Simulation summary

PdAgAu4 (C2/m)
functional: r2SCAN
Au–Au nearest-neighbor distance: 2.81 Å
shortest Pd–Ag distance: 2.83 Å

La3Al5 (No. 63)
functional: r2SCAN
Al–Al nearest-neighbor distance: 2.66 Å
shortest La–Al distance: 3.25 Å